BaMn₃As₃ [P6₃/m, no. 176]
functional: r²SCAN
remark: doubtful: it relaxed to a cell whose proportions differ from the given one's by over 8%
lowest ω_opt(Γ) (< 0 if imaginary): 47.76 1/cm

CaMg5Sn6 [C2/m]
functional: PBEsol
lowest ω_opt(Γ) (< 0 if imaginary): 37.19 1/cm

CaY₃Bi₄ [P2/c, no. 13]
functional: PBEsol
lowest ω_opt(Γ) (< 0 if imaginary): 40.53 1/cm

Rh₂Co₃ [I4/mmm, no. 139]
functional: PBEsol
lowest ω_opt(Γ) (< 0 if imaginary): 127.3 1/cm

VFe₂Pt₃ [P4/mmm, no. 123]
functional: PBEsol
lowest ω_opt(Γ) (< 0 if imaginary): 67.71 1/cm

Fr₂VOF₅ [I4mm, no. 107]
functional: PET-MAD-S 1.6 (machine-learned potential)
lowest ω_opt(Γ) (< 0 if imaginary): 49.93 1/cm

GaSnBi [I4mm, no. 107]
functional: PBEsol
lowest ω_opt(Γ) (< 0 if imaginary): 35.23 1/cm

WMoCr [P4/nmm, no. 129]
functional: MACE-MPA-0 (machine-learned potential)
lowest ω_opt(Γ) (< 0 if imaginary): 80.68 1/cm

ZrTa₃Al₂C₂ [P3m1, no. 156]
functional: PBEsol
lowest ω_opt(Γ) (< 0 if imaginary): 65.08 1/cm

Pd₅CuIn₄ [P4/mmm, no. 123]
functional: PET-MAD-S 1.6 (machine-learned potential)
lowest ω_opt(Γ) (< 0 if imaginary): 45.80 1/cm

Ta₂NbWC₂ [P3m1, no. 156]
functional: PET-OMat-S (machine-learned potential)
lowest ω_opt(Γ) (< 0 if imaginary): 55.67 1/cm

GaAl4P2As3 [R3m]
functional: PBEsol
lowest ω_opt(Γ) (< 0 if imaginary): 48.94 1/cm
relative permittivity εr (electronic contribution, averaged over directions): 9.674
n_avg (long-wavelength limit, mean over directions): 3.110